{"formula": "MoWS3O", "sg": "Amm2, no. 38", "xc": "DFT (r2SCAN)", "remark": "doubtful: the cell and its end members may not have kept one structure", "ΔE_mix vs. Cmmm WMoO4 and Cmmm WMoS4 [meV/atom]": 107.8}